{"formula": "methylated amorphous SiO2 (a model of SiOCH), with 2.8 Si-CH3 and 1.4 OH per nm²", "case": "reaction O-H* + Ru(EtCp)2 → O-Ru(EtCp)* + EtCpH (Ru(EtCp)2 = bis(ethylcyclopentadienyl)ruthenium) at a full inhibitor layer of hexamethyldisilazane (bound by SiMe3(NHSiMe3) + H* → SiC3H9* + SiC3H11N; 0.7 per nm²), 1.45 nm² cell, gas at 10 Pa", "xc": "transition-state theory on optB88-vdW//r²SCAN+rVV10", "remark": "not checked against measurements; one patch of a glass that a learned potential made; the slab may have a lower form; with estimated vibrations", "Arrhenius activation energy of the reaction from the adsorbed state (250 °C) [eV]": 2.14, "log10 of the rate constant of the reaction from the adsorbed state in s⁻¹ (250 °C)": -7.4, "log10 of the reverse rate constant in s⁻¹ (250 °C)": 6.9, "Arrhenius activation energy of desorption of the gaseous product (250 °C) [eV]": 1.59, "log10 of the rate constant of desorption of the gaseous product in s⁻¹ (250 °C)": 3.9, "log10 of the reaction probability per collision (250 °C)": -20.4}
{"formula": "clean TiN(100)", "case": "reaction Ru(EtCp)2 → C14H17Ru* + H* (by C-H scission, on the surface's metal atoms; Ru(EtCp)2 = bis(ethylcyclopentadienyl)ruthenium) at a full inhibitor layer of butanal (bound by butanal → C4H7O* + ½ H2; 5.6 per nm²), 1.78 nm² slab cell, gas phase at 10 Pa", "xc": "transition-state theory on optB88-vdW//r²SCAN+rVV10", "remark": "not checked against measurements; a higher saddle may lie on the way; an unconfirmed saddle; with estimated vibrations", "Arrhenius activation energy of the reaction from the adsorbed state (250 °C) [eV]": 3.16, "log10 of the rate constant of the reaction from the adsorbed state in s⁻¹ (250 °C)": -17.0, "log10 of the reverse rate constant in s⁻¹ (250 °C)": 10.8, "log10 of the reaction probability per collision (250 °C)": -26.1}
{"formula": "amorphous HfO₂ surface with an OH density of 6.7 nm⁻²", "case": "reaction O-H* + HfCp(NMe2)3 → O-Hf(C5H5)(NMe2)2* + HNMe2 (HfCp(NMe2)3 = (cyclopentadienyl)tris(dimethylamido)hafnium) at a full inhibitor layer of methanesulfonic acid (bound by MeSO3H + OH* → CH3SO3* + H2O; 4.2 per nm²), less one molecule per cell,, 1.19 nm² slab cell, gas phase at 10 Pa", "xc": "transition-state theory on optB88-vdW//r²SCAN+rVV10", "remark": "not checked against measurements; a spectator ligand has slipped on or left its metal; an unconfirmed saddle; one patch of a glass that a learned potential made; the reference layer relaxed to a lower form; with estimated vibrations", "Arrhenius activation energy of the reaction from the adsorbed state (250 °C) [eV]": 1.40, "log10 of the rate constant of the reaction from the adsorbed state in s⁻¹ (250 °C)": -5.4, "log10 of the reaction probability per collision (250 °C)": -16.2}
{"formula": "amorphous Si₃N₄ with 4.3×10¹⁴ cm⁻² NH₂ and 4.3×10¹⁴ cm⁻² NH", "case": "reaction N-H* + MoCl5 → N-MoCl4* + HCl at a full inhibitor layer of benzenethiol (bound by PhSH + NH2* → C6H5S* + NH3; 3.4 per nm²), less one molecule per cell,, 1.16 nm² slab cell, gas phase at 10 Pa", "xc": "transition-state theory on HSE06-D3(BJ)//r²SCAN+rVV10", "remark": "not checked against measurements; from a constrained structure, not a true saddle; its edge-sharing tetrahedra may be unusually reactive; one patch of a glass that a learned potential made; the slab has a lower form; with estimated vibrations", "Arrhenius activation energy of the reaction from the adsorbed state (400 °C) [eV]": 0.42, "log10 of the rate constant of the reaction from the adsorbed state in s⁻¹ (400 °C)": 10.0, "log10 of the reaction probability per collision (400 °C)": 0.0}
{"formula": "bare ruthenium(0001)", "case": "reaction Hf(NO3)4 → HfN4O12* (with its ring open) at a full inhibitor layer of acetylacetone (enol) (bound by Hacac → C5H7O2* + ½ H2; 2.5 per nm²), 1.57 nm² slab cell, gas phase at 10 Pa", "xc": "transition-state theory on rev-vdW-DF2//r²SCAN+rVV10", "remark": "not checked against measurements; from a constrained structure, not a true saddle; the adsorbed precursor is ionized, so this holds only at about one per cell; the inhibitors move aside, over an unknown barrier; the rate leaves out the wait in a deeper state, so may be far too fast; the top may be a constrained point on the way into the layer; with estimated vibrations", "Arrhenius activation energy of the reaction from the adsorbed state (250 °C) [eV]": 0.87, "log10 of the rate constant of the reaction from the adsorbed state in s⁻¹ (250 °C)": 3.6}
{"formula": "amorphous Al₂O₃ surface with an OH density of 7.2 nm⁻²", "case": "reaction O-H* + MoO2Br2 → O-MoO2Br* + HBr at a full inhibitor layer of bis(dimethylamino)dimethylsilane (bound by SiMe2(NMe2)2 + H* → SiC4H12N* + C2H7N; 1.8 per nm²), 1.11 nm² slab cell, gas phase at 10 Pa", "xc": "transition-state theory on rev-vdW-DF2//r²SCAN+rVV10", "remark": "not checked against measurements; an unconfirmed saddle; one patch of a glass that a learned potential made; the slab has a lower form; with estimated vibrations", "Arrhenius activation energy of the reaction from the adsorbed state (400 °C) [eV]": 0.87, "log10 of the rate constant of the reaction from the adsorbed state in s⁻¹ (400 °C)": 6.7, "log10 of the reaction probability per collision (400 °C)": -3.7}
{"formula": "bare tungsten(110)", "case": "reaction [C5H4N]* + Mo(NtBu)2(NMe2)2 → NMe2* + [C5H4N]Mo(NtBu)2(NMe2)* (Mo(NtBu)2(NMe2)2 = bis(tert-butylimido)bis(dimethylamido)molybdenum) at a full inhibitor layer of pyridine (bound by pyridine → C5H4N* + ½ H2; 4.7 per nm²), less one molecule per cell,, 1.48 nm² slab cell, gas phase at 10 Pa", "xc": "transition-state theory on optB88-vdW//r²SCAN+rVV10", "remark": "not checked against measurements; with estimated vibrations", "Arrhenius activation energy of the reaction from the adsorbed state (250 °C) [eV]": 3.16, "log10 of the rate constant of the reaction from the adsorbed state in s⁻¹ (250 °C)": -21.1, "log10 of the reverse rate constant in s⁻¹ (250 °C)": 3.4, "log10 of the forward rate per site in s⁻¹, ignoring the reverse reaction (250 °C)": -25.9}
{"formula": "bare molybdenum(110)", "case": "reaction Mo(NMe2)4 → C8H23MoN4* + H* (by C-H scission; Mo(NMe2)4 = tetrakis(dimethylamido)molybdenum) at a full inhibitor layer of butanethiol (bound by BuSH → C4H9S* + ½ H2; 5.9 per nm²), less one molecule per cell,, 1.54 nm² slab cell, gas phase at 10 Pa", "xc": "transition-state theory on optB88-vdW//r²SCAN+rVV10", "remark": "not checked against measurements; a higher saddle may lie on the way; an unconfirmed saddle; its electronic state is in doubt; with estimated vibrations", "Arrhenius activation energy of the reaction from the adsorbed state (250 °C) [eV]": 3.49, "log10 of the rate constant of the reaction from the adsorbed state in s⁻¹ (250 °C)": -24.2}